Calculated properties

low-density non-crystalline InGaZnO₄ (mass density 4.75 g/cm³), O atom (bonded to 1 In, 1 Ga and 2 Zn; 3.20 Å from the defect) at interstitial H (charge -1; as H on metal; nearest metals Ga at 1.6 Å, In at 2.9 Å, Zn at 2.9 Å, In at 3.1 Å and Zn at 3.1 Å) by r2SCAN (remark: not checked against measurements; a learned potential made the glass; the structure isn't a minimum in HSE06; usually not the lowest form at this charge; includes a lasting rearrangement of the glass; without the cell's charged background, about 0.2 eV higher per unit of positive charge; with the core hole its sign may differ) => initial-state oxygen 1s core-electron binding energy minus its mean value in the film without defects 0.02 eV, initial-state O 1s core-level shift (CLS) from the same atom's binding energy in the pristine structure -0.01 eV